First-principles data

* Re2Sr2O9 in P4/nmm: PBEsol total magnetic moment per atom 0.00 μB/atom
* half-Heusler RuZrTe: r2SCAN+rVV10 cell volume per atom 20.6 Å^3/atom